Computed values

Task: estimate the DFT-HSE06 result for Ag2ZnI4 (I-4).
Answer: frequency of the lowest Γ-point optical mode (negative values denote imaginary frequencies) 30.37 cm-1

Q: What does vdW-DF-cx give for Mg2V2I3Br5 (Cm, monoclinic) (remark: not the ground state; doubtful: it includes the strain energy of another functional's geometry)?
A: The E_mix (ref. MgVI4 and MgVBr4, both P2/m) is 5.183 meV atom⁻¹.